DFT results

When Sc3In2AlN6 [P2/m] is calculated with MACE-MPA-0 (machine-learned potential), the shear modulus (VRH average) is 121.1 GPa, the VRH-averaged elastic modulus E is 300.4 GPa and the polycrystalline Poisson's ratio ν (Hill average) is 0.240.
When Co5Cu [P-6m2] is calculated with MACE-MPA-0 (machine-learned potential), the shear modulus (VRH average) is 80.18 GPa, the VRH-averaged elastic modulus E is 209.9 GPa, the elastic tensor component C11 is 305.6 GPa, the elastic tensor component C12 is 150.2 GPa, the elastic tensor component C13 is 96.26 GPa and the elastic tensor component C33 is 349.6 GPa.
We ran PBEsol on Cd1 Pb2 Te3 [Immm, No. 71] and found that its shear modulus (VRH average) is 21.25 GPa, its VRH-averaged elastic modulus E is 55.42 GPa, its polycrystalline Poisson's ratio ν (Hill average) is 0.304, its vL (polycrystal) is 3.059 km/s, its speed of sound (shear waves, polycrystal) is 1.624 km/s and its θD from elastic constants is 171.6 K.
When C4 Ge4 Pb1 Si6 Sn1 [Amm2, No. 38] is calculated with MACE-MPA-0 (machine-learned potential) (remark: doubtful: it relaxed to a cell whose proportions differ from the given one's by over 8%), the shear modulus (VRH average) is 22.56 GPa, the VRH-averaged elastic modulus E is 61.79 GPa, the highest zone-center phonon frequency of the computed cell is 628.1 cm-1, the alloy formation enthalpy from the Fmm2 parent compounds SnSi₃C₂Ge₂ and PbSi₃C₂Ge₂ is 4.097 meV atom⁻¹, the polycrystalline Poisson's ratio ν (Hill average) is 0.369 and the vL (polycrystal) is 4.633 km/s.
We ran PBEsol on Nb1 O8 Sc2 Ta1 [P2, No. 3] and found that its shear modulus (VRH average) is 70.09 GPa, its VRH-averaged elastic modulus E is 186.0 GPa, its polycrystalline Poisson's ratio ν (Hill average) is 0.327, its vL (polycrystal) is 6.807 km/s, its speed of sound (shear waves, polycrystal) is 3.452 km/s and its θD from elastic constants is 509.3 K.
We ran r²SCAN on Mg2 S1 Te1 [I-42d, No. 122] and found that its shear modulus (VRH average) is 17.22 GPa, its VRH-averaged elastic modulus E is 46.16 GPa, its elastic tensor component C11 is 61.10 GPa, its elastic tensor component C12 is 41.50 GPa, its elastic tensor component C13 is 41.66 GPa and its elastic tensor component C33 is 60.72 GPa.
We ran PET-OMat-S (machine-learned potential) on Au1 N1 Sr2 [P2₁/m, No. 11] and found that its shear modulus (VRH average) is 22.84 GPa, its VRH-averaged elastic modulus E is 58.47 GPa, its polycrystalline Poisson's ratio ν (Hill average) is 0.280, its vL (polycrystal) is 3.356 km/s, its speed of sound (shear waves, polycrystal) is 1.855 km/s and its θD from elastic constants is 212.9 K.
When Co2 Hf5 Zr1 [Cm, No. 8] is calculated with SevenNet-l3i5 (machine-learned potential), the shear modulus (VRH average) is 23.57 GPa, the VRH-averaged elastic modulus E is 66.29 GPa, the highest zone-center phonon frequency of the computed cell is 173.5 cm-1, the alloy formation enthalpy from the Cmcm parent compounds Zr₃Co and Hf₃Co is 0.718 meV atom⁻¹, the polycrystalline Poisson's ratio ν (Hill average) is 0.406 and the vL (polycrystal) is 3.557 km/s.
When Na8Mo2N4SO3 [P1] is calculated with PET-MAD-S 1.6 (machine-learned potential), the shear modulus (VRH average) is 18.94 GPa, the VRH-averaged elastic modulus E is 49.23 GPa, the highest zone-center phonon frequency of the computed cell is 915.4 cm-1, the polycrystalline Poisson's ratio ν (Hill average) is 0.299, the vL (polycrystal) is 4.758 km/s and the speed of sound (shear waves, polycrystal) is 2.546 km/s.
We ran SevenNet-0 (machine-learned potential) on BaPt2In [R-3m] and found that its shear modulus (VRH average) is 23.12 GPa, its VRH-averaged elastic modulus E is 62.47 GPa, its elastic tensor component C11 is 125.2 GPa, its elastic tensor component C12 is 65.84 GPa, its elastic tensor component C13 is 36.97 GPa and its elastic tensor component C33 is 107.0 GPa.
We ran MACE-MPA-0 (machine-learned potential) on Co6 Si6 Zr1 [P6/mmm, No. 191] and found that its shear modulus (VRH average) is 106.0 GPa, its VRH-averaged elastic modulus E is 270.7 GPa, its elastic tensor component C11 is 333.4 GPa, its elastic tensor component C12 is 131.4 GPa, its elastic tensor component C13 is 110.4 GPa and its elastic tensor component C33 is 463.7 GPa.
When C1 Ge2 Mo2 Y2 [C2/m, No. 12] is calculated with MACE-MPA-0 (machine-learned potential), the shear modulus (VRH average) is 54.87 GPa, the VRH-averaged elastic modulus E is 140.4 GPa, the polycrystalline Poisson's ratio ν (Hill average) is 0.279, the vL (polycrystal) is 5.088 km/s, the speed of sound (shear waves, polycrystal) is 2.816 km/s and the θD from elastic constants is 355.9 K.